First-principles data

1. AgAlSeS (Cc), neutral Ag vacancy: r²SCAN+rVV10 with the RPA's correction energy of a vacancy of Ag with the RPA's correction 1.32 eV